DFT results

We ran r2SCAN on a V_Sc^{×} center (site 3 of 3) in triclinic Sc5SbTe5 in #2 (supercell size: 33 atoms) and found that its mean outward shift of the defect site's first shell of neighbours is -0.002 Å and its largest shift of a host atom is 0.064 Å. When a Cu_Ge^{×} center in cubic AlCuGe in #216 (supercell size: 24 atoms) is calculated with r2SCAN, the mean outward shift of the defect site's first shell of neighbours is 0.031 Å and the largest shift of a host atom is 0.106 Å.